crystal & space group & theory & result \\
\hline
Cu2PdPt3 & P-3m1, trigonal & DFT (r2SCAN) & B0 221 GPa \\
C10H10Cu3N4O12 & P21/c & r2SCAN+rVV10 & magnetic moment per atom 0.0 μB/atom \\
Cu6NiSc2 & C2/m, monoclinic & DFT (r2SCAN) & color coordinate L* 78; colour parameter a* 2; yellowness (b*) 3; C* value in CIELAB color space 3 \\
Cr2Cu3O8 & P-1, triclinic & r2SCAN+U & VBM offset between the two spin channels 1.14 eV; opposite-spin conduction band edge above the CBM 1.26 eV \\